crystal, system, method, remark, "IR intensity gain per cell, expressed as a single line of equal peak height [km/mol]"
clean Ru(0001) surface, "gain peak (mostly the antisymmetric C-H stretch of CH3 bonded to C) in the infrared difference spectrum (after less before, reacting groups only, field normal to the surface, 20 cm-1 line width) of the step AlMe2(OiPr) → AlMe(OiPr)* + Me*, 1.0 nm² cell", r²SCAN+rVV10, not checked against measurements; the product may have lower forms, 2.7
clean Mo(110) surface, "gain peak (mostly the C-O stretch of O bonded to C and two Mo; the 2nd highest in wavenumber of 3 such) in the infrared difference spectrum (after less before, reacting groups only, field normal to the surface, 20 cm-1 line width) of the step Ru(dmbd)(CO)3 → Ru(dmbd)(CO)2* + CO* (dmbd = 2,3-dimethylbutadiene), 1.1 nm² cell", r²SCAN+rVV10, not checked against measurements; the product may have lower forms, 4.3
α-cristobalite SiO2(101) surface with 4.9 single silanol groups per nm², "gain peak (mostly the C-H stretch of CH bonded to two C and Ru; the higher in wavenumber of 2 such) in the infrared difference spectrum (after less before, reacting groups only, field normal to the surface, 20 cm-1 line width) of the step Ru(chd)(CO)3 → Ru(chd)(CO)2* + CO (chd = 1,3-cyclohexadiene), 1.6 nm² cell", r²SCAN+rVV10, not checked against measurements; the product may have lower forms, 3.4
otherwise hydrogen-terminated Si(110) surface, "gain peak (mostly the antisymmetric C-H stretch of CH3 bonded to Si) in the infrared difference spectrum (after less before, reacting groups only, field normal to the surface, 20 cm-1 line width) of the step SiH3CH3(g) → SiH2CH3* + H* (at two bonded surface atoms (bare Si and bare Si)), 1.3 nm² cell", r²SCAN+rVV10, not checked against measurements; the product may have lower forms, 2.4